First-principles data

Task: estimate the PBEsol result for ScBiO4 (Cmmm).
Answer: volume 13 Å³ per atom

Q: What does r2SCAN+D3(BJ)-ATM give for orthorhombic Al₄TiSnO₁₀ (aluminum titanium tin oxide) (Amm2)?
A: The volume is 10 Å³ per atom.

Task: estimate the r²SCAN result for LaAgMo2O8 (I-4) (at 20 GPa).
Answer: volume 12 Å³ per atom

Q: What does rev-vdW-DF2 give for rhombohedral ZnBi₂Te (zinc bismuth telluride) (R3m)?
A: The volume is 34 Å³ per atom.